When V_O–H complex near the a-HfO2/a-InGaZn4O7 interface (1.0 Å into the a-HfO2 from interface 1) is calculated with DFT-HSE06 (remark: one site in one model; the defect moves or rebonds away from this site; a lower structure may be missing; the passivant doesn't stay bonded at the defect; includes a wider rearrangement of the stack; its depth differs with its charge; not checked against measurements), the energy of reaction for passivation, atoms referenced to H2 molecules, Fermi energy at midgap of a-InGaZn4O7 (negative = exothermic) is -1.62 eV.

When tetragonal CaP2Rh2 [I4/mmm, no. 139] (geometry optimized at the r²SCAN level) is calculated with PBEsol + Boltzmann transport with a constant mean free path (remark: not checked against measurements), the transverse ordinary magnetoresistance Δρ/ρ_0 (three-axis mean, B × mean free path = 100 T·nm) is 1.9 %, the transverse ordinary magnetoresistance Δρ/ρ_0 (three-axis mean, B × mean free path = 1000 T·nm) is 63 %, the longitudinal orbital magnetoresistance Δρ/ρ at Bℓ = 100 T nm, averaged over three axes is 0.91 % and the longitudinal orbital magnetoresistance Δρ/ρ at Bℓ = 1000 T nm, averaged over three axes is 17 %.

When gaseous ZnMe(NiPr2)⁺ (doublet, cation of: (diisopropylamido)(methyl)zinc) is calculated with ωB97X-D3(BJ), the centre-to-ligand Zn–C distance is 1.914 Å, the d(Zn–N) is 1.939 Å and the ∠C–Zn–N is 180 degrees.

When Sn on Si's site at the stacking fault on (110) in tetragonal MoSi2 [I4/mmm, no. 139] (displacement vector 1/4[1-11]) is calculated with RPBE on r2SCAN geometries (remark: not checked against measurements), the E_seg at the site nearest the fault plane, negative for binding is 0.146 eV and the segregation energy at the lowest-energy site near the fault (negative = bound) is -0.013 eV.

When the gas-phase dissociative ionization e⁻ + SiMeI3 → SiMeI2 + I⁺ + 2 e⁻ is calculated with r2SCAN-D4//ωB97X-D3(BJ) (remark: not checked against measurements), the thermodynamic threshold energy at 0 K is 13.30 eV.

When dangling bond on a silicon atom with two Si and one O nearest neighbors, in the vicinity of the HfSiO4/Si(001) interface (0.6 Å into the Si from interface 2, the lower (001) face of Si against HfSiO4, total charge +1, reaction: Si-H + H on an anion → bare Si + H2) is calculated with HISS (remark: one path at one site in one model; the reactants have a lower arrangement; the same calculation in HSE06 missed its lab check), the barrier for the forward reaction is 0.85 eV and the reaction energy ΔE_r (E_FS − E_IS) is 0.75 eV.

When one Sc atom on free-standing pristine monolayer 1H-MoTe2 (at the transition state for passing through) is calculated with r2SCAN+rVV10, the distance from the sheet's mid-plane is 2.31 Å, the Sc Bader charge is 1.44 e, the Sc magnetic moment (Hirshfeld) is 0.01 μB, the net spin magnetization is 1 μB, the distance of closest approach between Sc and Te atoms is 2.57 Å and the distance of closest approach between Sc and Mo atoms is 2.71 Å.

When near-interfacial O_i defect in an a-Al2O3/a-InGaZn4O7 stack (5.4 Å from interface 2 in a-Al2O3, bonded to 1 O for q = +2 and to 4 Al for q = -2) is calculated with DFT-HSE06 (remark: one site in one model; this method missed its lab check), the isotropic 17O hyperfine splitting constant of the atom bearing the most spin density, in the +2 charge state is -44.1 MHz.

We ran DFT-PBEsol on wurtzite GaN with Li on 12.5% of the cation sites and Si on 25% of the cation sites (stress-free, one quasi-random Ga30Si12Li6N48 cell, single domain) (remark: not checked against measurements) and found that its second-order elastic constant C11 is 318 GPa, its second-order elastic constant C12 is 113 GPa, its second-order elastic constant C13 is 87 GPa, its second-order elastic constant C33 is 352 GPa and its second-order elastic constant C44 is 89 GPa.

We ran r2SCAN-D4//ωB97X-D3(BJ) on the electron-induced cleavage of a free Zr(OH)3 molecule into neutral Zr(OH)2, the OH⁺ fragment ion and 2 outgoing electrons (remark: not checked against measurements; a ground state's spin is unsure) and found that its thermodynamic threshold energy at 0 K is 18.58 eV.

We ran TASK on r2SCAN geometries on Mo-substituted SnO2 (P42/mnm, 3.12% of the Sn sublattice, dopant concentration 8.6×10²⁰ cm⁻³) (regularly spaced neutral dopants, constrained to the pristine r2SCAN cell, no SO coupling) (remark: not checked against measurements) and found that its mean energy of the lowest minority-spin Mo d level in the conduction band (above the valence band edge) is 4.61 eV, its bottom of the lowest minority-spin Mo d level in the conduction band (above the valence band edge) is 4.43 eV, its top of the lowest minority-spin Mo d level in the conduction band (above the valence band edge) is 4.72 eV, its filling of the lowest minority-spin Mo d level in the conduction band is 0.0 % and its share on Mo of the lowest minority-spin Mo d level in the conduction band is 72 %.

We ran DFT-r2SCAN on S-for-Si substitution at the CSL interface of tetragonal MoSi2(110) and TiN(111) (Ti-terminated) (Si replaced by a solute atom 0.5 Å from the interface, coverage one solute per 0.71 nm², 4 and 9 surface cells matched, relative rotation 0.1°, TiN strained 0.9% and 0.6%) (remark: not checked against measurements; an idealized interface, with no sites tried inside the TiN) and found that its bulk-to-segregation-site energy difference for the solute, substitutional in bulk MoSi2 as reference (negative = exothermic segregation) is -0.97 eV.

We ran PBE0-D3(BJ)//ωB97X-D3(BJ) on the gas-phase dissociative electron attachment e⁻ + SiF2(OtBu) → SiF2 + OtBu⁻ (remark: not checked against measurements) and found that its thermodynamic threshold energy at 0 K is 1.30 eV.

When the gas-phase dissociative electron attachment e⁻ + AlMe3(NH3) → AlMe3⁻ + NH3 is calculated with ωB97M-V//ωB97X-D3(BJ) (remark: not checked against measurements), the thermodynamic threshold energy at 0 K is 1.16 eV.

When an N atom (bonded to 2 C and Hf) of intact adsorbed Hf(NMe2)4 on clean CoSi2(111) surface with Si–Co–Si trilayer termination (surface coverage 0.91 nm⁻²) is calculated with RPBE ΔSCF on r2SCAN+rVV10 geometries (remark: not checked against measurements; the hole is probably overscreened in this small cell), the N 1s core-level shift relative to N bonded to 2 C and Hf in gas-phase Hf(NMe2)4 (adsorbate-free surface's work function added) is 0.35 eV.

When Mo(CO)6 adsorbed on a full inhibitor layer of acetylacetone (enol) (bound by Hacac + NH2* → C5H7O2* + NH3; 3.4 per nm²) on non-crystalline Si3N4 with 4.3 surface NH2 and 4.3 surface NH per square nanometer (1.16 nm² supercell) is calculated with transition-state theory on optB88-vdW//r2SCAN+rVV10 (remark: not checked against measurements; one patch of a glass that a learned potential made; the slab has a lower form; with estimated vibrations), the E_a(molecular desorption, 250 °C) in the Arrhenius rate law is 0.51 eV, the base-10 logarithm of the rate constant for desorption of the intact molecule in s⁻¹ at 150 °C is 10.3, the base-10 logarithm of the rate constant for desorption of the intact molecule in s⁻¹ at 250 °C is 11.5 and the base-10 logarithm of the rate constant for desorption of the intact molecule in s⁻¹ at 350 °C is 12.3.